Q: What does harmonic transition-state theory on r2SCAN+rVV10//rev-vdW-DF2 give for CH3CH2C(O)CHCHCHCHCH* → CH3CH2C(O)CHCHCCHCH* + H* on Mo(110) (remark: the same calculation in rev-vdW-DF2 missed its lab check on barriers)?
A: The log10 kf(200 °C) in s⁻¹ is 9.9, the log10 kf(300 °C) in s⁻¹ is 10.5, the log10 kf(400 °C) in s⁻¹ is 11.0 and the log10(k_rev/s⁻¹) at 300 °C, per site at unit coverages is 4.8.

Task: estimate the harmonic transition-state theory on rev-vdW-DF2 result for the reaction Rh(cod)(Cp)* + O* → Rh(cyclo[CH2CH2CHCHCH2CHCHCH])(Cp)* + OH* on Rh(111) precovered with 5.1 O per nm² (1.57 nm² cell, cod: 1,5-cyclooctadiene) (remark: this method missed its lab check on clean surfaces' barriers; may be too fast, as any rise to the separated fragments isn't counted).
Answer: common logarithm of the rate constant of the forward reaction in s⁻¹ per site, at 200 °C and unit coverages -0.6, common logarithm of the rate constant of the forward reaction in s⁻¹ per site, at 300 °C and unit coverages 1.7 and common logarithm of the rate constant of the forward reaction in s⁻¹ per site, at 400 °C and unit coverages 3.3

Task: estimate the harmonic transition-state theory on r2SCAN+rVV10//rev-vdW-DF2 result for CHCC* → CCC* + H* on Ru(10-15) (remark: the same calculation in rev-vdW-DF2 missed its lab check on barriers).
Answer: log10 kf(200 °C) in s⁻¹ 1.6, log10 kf(300 °C) in s⁻¹ 3.7, log10 kf(400 °C) in s⁻¹ 5.1 and log10(k_rev/s⁻¹) at 300 °C, per site at unit coverages 5.3